Computed values

Q: What does DFT-HSE06 give for gallium substituting for silicon (Ga(Si)) in β-SiC (3C polytype, charge 0, spin 1/2, about C3v symmetry, nucleus: Si with 4 C at 1.87 to 1.89 Å, 4.9 Å from the atom with the most spin, mean of 3 alike) (remark: the isotropic part lacks core polarization)?
A: The Si-29 contact hyperfine constant is 3.49 MHz and the anisotropic part b of the silicon-29 hyperfine interaction (where A∥ = a + 2b) is -2.04 MHz.

Q: What does DD-PBE0 on HSE06 geometries give for the complex formed by an interstitial lithium atom and a vacancy (Li(i)–V(Si)) in diamond cubic Si (charge +1, spin 1, about C3v symmetry, nucleus: Si with 4 Si at 2.35 to 2.36 Å, 3.69 Å from the atom with the most spin, mean of 6 alike) (remark: the isotropic part lacks core polarization)?
A: The Si-29 contact hyperfine constant is -6.81 MHz and the anisotropic part b of the silicon-29 hyperfine interaction (where A∥ = a + 2b) is -2.21 MHz.